First-principles data

Crystal; System; Functional; Remark; Transition level above valence band of 4H-SiC (+2/+1) [eV]
B on C's site with added H near the interface of SiO2 on 4H-SiC(11-20); 2.2 Å into the 4H-SiC from interface 1; HISS; "one site in one model; a metastable level in HSE06; the passivant doesn't stay bonded at the defect; includes a wider rearrangement of the stack; its depth differs with its charge; the same calculation in HSE06 missed its lab check"; 0.52